Calculated properties

bare Si(111), with adatoms and rest atoms (2×2), surface Si atom (bonded to 4 Si, and to Cl of the adsorbate; 0.1 Å above the adsorbate-free surface's top heavy atom) beside intact adsorbed HfCl4, coverage 0.65 per nm² / r2SCAN ΔSCF on r2SCAN+rVV10 geometries (remark: its lab check passed, but had no case like this; the real surface's full reconstruction is left out; partly dissociated, with a bond stretched by over 18%; at best metastable, as a reacted form is lower) / core-level Si 2p3/2 binding energy (from the vacuum level of the adsorbate-free surface, calibrated to one measured line) 105.08 eV / core-level Si 2p3/2 binding-energy shift (relative to the substrate's own line) 1.01 eV / initial-state part of the Si 2p3/2 shift (relative to the substrate's own line) 1.13 eV / final-state (screening) part of the Si 2p3/2 shift (relative to the substrate's own line) -0.12 eV